First-principles data

At the PET-OMat-S (machine-learned potential) level, a neutral aluminum vacancy in Ag-Al compound Ag$_7$Al (space group P4/mmm) (Ag-rich case, periodic cell with 32 atoms) shows an E$_{form}$ of 0.57 eV.

At the LDA level, a neutral N interstitial in Mg3La4Ag (space group P4/mmm) (32-atom cell, from the pure elements) (remark: doubtful: it includes the strain energy of another functional's geometry) shows an E$_{form}$ of -2.77 eV.